Simulation summary

With r²SCAN, we obtain for BaTiO₃ (No. 99) (tetragonal perovskite structure, in tension along [110], other stresses relaxed) (remark: in r2SCAN the structure is unstable, or nearly so, even before it's strained) a separation of the barium–oxygen neighbours most extended by the load at 12.5% applied tensile strain of 3.160 Å, a separation of the barium–oxygen neighbours most extended by the load at 15% applied tensile strain of 3.230 Å, a separation of the barium–oxygen neighbours most extended by the load at 17.5% applied tensile strain of 3.300 Å, a separation of the barium–oxygen neighbours most extended by the load at 20% applied tensile strain of 3.370 Å, a separation of the barium–oxygen neighbours most extended by the load at 22.5% applied tensile strain of 3.440 Å and a separation of the barium–oxygen neighbours most extended by the load at 25% applied tensile strain of 3.510 Å.